[rev-vdW-DF2] dissociation of adsorbed (CH₃)₃CNH₂ into adsorbed CH₃C(CH₂)(CH₃)NH₂ and H on Ru(0001) at an EtCp precoverage of 1.9 nm⁻², 1.59 nm² cell (remark: this method missed its lab check on clean surfaces' barriers; the clean surface's cell may differ in width): ΔE_a,app (covered − clean), with gas-phase reference states = 0.49 eV